Computed values

O-atom loss on electron ionization of gaseous WO2(NH2)2 (products: WO(NH2)2⁺ + O + 2 e⁻); ωB97M-V//ωB97X-D3(BJ) (remark: not checked against measurements); thermochemical threshold energy at 0 K: 14.20 eV
amorphous indium gallium zinc oxide with an atomic ratio of In:Ga:Zn = 2:2:1, O atom (bonded to 1 In, 2 Ga and 1 Zn at 1.89 to 2.45 Å), defect-free, melt-quenched sample 4; r2SCAN with semicore states (remark: such values missed their lab check; a learned potential made the glass); quadrupole coupling C_Q of ¹⁷O: 3.67 MHz
Y in place of Zr paired with a vacancy of O at the 180° domain wall on (010) in polar orthorhombic (Pca21) ZrO2, with the tetragonal pattern reversed and the polar layers in register, which is locally Pbca, charge +1, defect at (0, 0, 0) and (-0.25, -0.25, -0.25) of the non-polar parent's cell, 3-fold O site, one defect per 54 Å² of wall, wall moving with oxygen crossing the cation plane; r2SCAN+rVV10 (remark: not checked against measurements); barrier for the same area of wall without the defect: 0.656 eV
gaseous Fe(C4H6), name: (butadiene)iron; ωB97M-V//ωB97X-D3(BJ) (remark: not checked against measurements; a ground state's spin is unsure; spin-contaminated); adiabatic electron affinity: 0.61 eV; anion vertical detachment energy: 0.65 eV
gaseous PCl5, name: phosphorus pentachloride; r2SCAN-D4//ωB97X-D3(BJ) (remark: not checked against measurements); adiabatic ionization energy (the cation is in loosely held pieces): 9.16 eV; vertical electron affinity: 1.66 eV; adiabatic electron affinity: 3.05 eV; anion vertical detachment energy: 3.87 eV
InGaZnO4 (P2/m), N on O's site next to Sn on Ga's site, with its cations ordered, in its lowest form at each charge; DD-r2SCAN (remark: the supercell may bias an open shell's anisotropy; not checked against measurements); slope of the formation energy with tensile biaxial strain in the (001) plane (charge +1, Fermi level at the valence band top): 8 meV/%; slope of the formation energy with tensile strain under uniaxial stress along [100] (charge +1, Fermi level at the valence band top): -3 meV/%
reaction 1/2 Ir(s) + H2O2(g) → 1/2 IrO2(s) + H2O(g); RPBE//rev-vdW-DF2 (remark: not checked against measurements); electronic reaction energy: -2.03 eV; reaction free energy with each gas at 1 bar (200 °C): -1.90 eV; reaction free energy with each gas at 1 bar (300 °C): -1.87 eV; reaction free energy with each gas at 1 bar (400 °C): -1.83 eV
one added water molecule (whole or as two hydroxyls) in amorphous In-Ga oxide (In:Ga = 1:2), at a site beside a void where it rests at charge 0 as two hydroxyls, with O bonded to In at 2.12 Å, In at 2.17 Å, and O bonded to Ga at 1.93 Å, In at 2.19 Å, Fermi level at the conduction band minimum, against water vapour; DD-PBE0 (remark: a learned potential made the glass; not checked against measurements, and a related check on crystals missed; without dispersion; one site in one model); formation energy (charge 0): -0.74 eV
(Mg, Ti)-codoped w-AlN with Mg on 8.33% and Ti on 8.33% of cation sites, (0001) thin film under +3% biaxial strain, one quasirandom Al40Mg4Ti4N48 supercell; r2SCAN+rVV10; mean Born effective charge of Al (perpendicular to c): 2.59 e; mean Born effective charge of Al (along c): 2.80 e; mean Born effective charge of Mg (perpendicular to c): 1.82 e; mean Born effective charge of Mg (along c): 2.17 e; mean Born effective charge of Ti (perpendicular to c): 3.40 e; mean Born effective charge of Ti (along c): 4.00 e
MgF(g) + e⁻ → Mg(g) + F⁻(g); CCSD(T)//ωB97X-D3(BJ) (remark: not checked against measurements); thermochemical threshold energy at 0 K: 1.16 eV
β-silicon nitride, Se_{N}, at the N site with 3 Si neighbors (average distance 1.74 Å), spin moment 0 μB in the +1 charge state and 1 μB in the 0 charge state, with the 0 charge state in a metastable structure; HISS (remark: one charge is never the lowest (negative U); such values missed their lab check); relaxation energy (charge +1, from the geometry of charge 0): 1.86 eV; Huang Rhys factor (charge +1, from the geometry of charge 0): 31; effective phonon energy (charge +1, along the +1/0 configuration coordinate): 57 meV; effective phonon energy (charge 0, along the +1/0 configuration coordinate): 57 meV; emission width at 0 K (hole capture at charge 0): 0.82 eV
bare Ir(111), etch step HCl(g) → Cl (on 1 Ir) + H (on 1 Ir) (HCl breaking its H-Cl bond), 1.02 nm² cell; RPBE//r2SCAN+rVV10 (remark: not checked against measurements); adsorption energy before reaction (negative if bound): 0.27 eV; reaction energy (from the separated reactants to the product): -0.42 eV
atomic Cl adsorbed on TiN(111), with a full layer of F in the places of the next N, coverage 1.08 per nm²; r2SCAN+rVV10 (remark: an idealized termination; a bond of the surface opens); deformation energy of the surface: 2.50 eV; interaction energy of the deformed adsorbate and surface: -5.36 eV; nonlocal dispersion term of the adsorption energy: -0.23 eV; zero-point energy change on adsorption: 0.04 eV; highest harmonic wavenumber of the adsorbate: 336 cm-1
grain boundary diffusion of H along the Σ5 (210)[001] symmetric tilt grain boundary in fcc Rh; DFT-r2SCAN (remark: this method missed its lab check); migration barrier of the interstitial H (along [001]): 0.31 eV; migration barrier of the interstitial H (along [1-20]): 0.39 eV
one Na atom on free-standing monolayer 1T-SnS2 with two S vacancies, one in each face and as close as they can be; HSE06+rVV10 on r2SCAN+rVV10 geometries (remark: the same calculation in r2SCAN+rVV10 missed its lab check); energy relative to the free atom (at the transition state for passing through): -0.63 eV; energy relative to an adatom on the pristine sheet (at the transition state for passing through): 1.57 eV
vitreous ZrSiO4, reaction Si-O + H2O → Si-OH + H-O of one molecule with one Si-O bond, scission of one typical 1.64 Å bond, first shell of attacked Si: 4 O, of departing O: 1 Si + 2 Zr, O-centered angles involving this bond 113° and 132°; PBE0-D3(BJ) on r2SCAN+rVV10 geometries (remark: not checked against measurements; a learned potential made the glass; other bonds change too; the search is unsure in glasses with a metal); energy of the molecule beside the bond before it reacts (relative to the free gas and the empty glass): -0.93 eV
α-cristobalite SiO2(101) with single silanols (one OH per surface Si) at 4.9 per nm², reaction O-Mg(C5H5)* + H2O + H2O → O-Mg(OH)* + CpH + H2O (co-reactant's ligand exchange; following O-H* + MgCp2 → O-Mg(C5H5)* + CpH; the grafted Mg is bonded to one O and one OH of the surface), 1.63 nm² surface cell; r2SCAN+rVV10; length of the new Mg-O bond in the product: 1.84 Å
gaseous Ge(NHMe)4, name: tetrakis(methylamino)germane; ωB97X-D3(BJ); Ge-N distance (center to ligand): 1.829 Å; smallest N-Ge-N angle: 103 degrees; largest N-Ge-N angle: 121 degrees
gas-phase reaction SiBr2I2 → SiBrI2 + Br; rev-vdW-DF2//PBE0-D3(BJ) (remark: not checked against measurements); reaction enthalpy at 298 K: 331.8 kJ/mol
m-hafnia, Cu_{i}, spin-1/2 center with charge +2 and approximate inversion symmetry (Ci); r2SCAN on HSE06 geometries; net spin on all the Cu atoms: 0.57 electrons; net spin on all the Hf atoms: -0.01 electrons; net spin on all the O atoms: 0.44 electrons
AlCu3 (Pmmn), 0.2 at.% Cu excess, a < b; RPBE + transition-state theory with r2SCAN vibrations (remark: the same calculation in r2SCAN missed its lab check on diffusion in compounds; leaves out a mechanism that could be faster; a lower path may exist); Arrhenius activation energy at 300 °C of the net-transport (not tracer) diffusivity of Cu (along c): 1.68 eV; log10 of the net-transport (not tracer) diffusivity of Cu in cm²/s at 100 °C (along c): -23.7; log10 of the net-transport (not tracer) diffusivity of Cu in cm²/s at 300 °C (along c): -15.7; log10 of the net-transport (not tracer) diffusivity of Cu in cm²/s at 400 °C (along c): -13.5
Sr-substituted polar orthorhombic HfO2 with Sr on 3.12% of cation sites and 1.56% of the O sites vacant to compensate it, uniform switching through the tetragonal structure, (001) film, ε_biax = -2%, one quasirandom Hf31SrO63 cell; r2SCAN+rVV10 (remark: not checked against measurements; the tetragonal structure is distorted); switching barrier: 80.1 meV per formula unit; energy of the reversed state relative to the start, with the dopants left in place: 38.5 meV per formula unit; spontaneous polarization (half the charge switched along c): 55.0 μC/cm²
Rh2 cluster on freestanding monolayer MoS2 with one in 16 top S atoms missing, most favorable adsorption geometry found, cluster unreacted with the surface; rev-vdW-DF2 (remark: the same calculation in r2SCAN+rVV10 missed its lab check; each separated part has a vacancy of its own); binding energy per atom against isolated adatoms (positive if bound): -0.49 eV; energy to detach one atom as an isolated adatom: -0.99 eV
gaseous NiOF, name: fluorooxonickel; ωB97M-V//ωB97X-D3(BJ) (remark: not checked against measurements); vertical electron affinity: 3.13 eV; adiabatic electron affinity: 3.17 eV; anion vertical detachment energy: 3.21 eV